Calculated properties

We ran rigid-ion Morse (force field) on Ruddlesden-Popper Ba₂ZrO₄ [I4/mmm] (+4.5% shear strain between [110] and [001]) and found that its strain energy is 3.225 meV/atom and its shear stress is 1.360 GPa.
We ran r2SCAN on Ta₂Nb₂AsN₃ [Pmm2] (-1.6% biaxial strain in the (001) plane) and found that its strain energy is 12.28 meV/atom and its mean in-plane stress σ∥ (positive = tensile) is -10.03 GPa.
When scandium disilicide (ScSi₂) [P2₁/m] is calculated with r²SCAN+D3(BJ), the computed band gap is 0.00 eV.
When Mg4BiAsN6 [Cm] is calculated with PET-OMat-S+D3(BJ) (machine-learned potential), the bulk modulus K is 119 GPa.
We ran PBEsol on TaRh2B4 [Immm] and found that its heat of formation is -0.58 eV/atom.
We ran PBEsol on Ni₄SeO₃ [I4̄2m] and found that its electronic DOS in a window of about ±0.4 eV centered on the Fermi energy is 0.660 states/eV per atom, its G_Hill is 31.46 GPa, its E_VRH is 88.51 GPa, its Γ-point frequency of the computational cell's topmost phonon branch is 590.2 1/cm, its NiO–NiSe mixing energy (P42/mmc endmembers as reference) is 188.5 meV/atom and its VRH Poisson's ratio is 0.407.
When Ta₂ZrC₂Si [I4mm] is calculated with r2SCAN, the density ρ is 9.769 g cm⁻³, the nearest-neighbor distance averaged over all atoms is 2.227 Å, the lattice constant a is 3.321 Å, the lattice constant c is 15.57 Å and the average Zr-site bond length (5 nearest neighbors) is 2.337 Å.
We ran r²SCAN+D3(BJ) on tetraarsenic triselenide (As₄Se₃) [R3̄m] (at 6 GPa) and found that its volume strain εV is -11.05 %.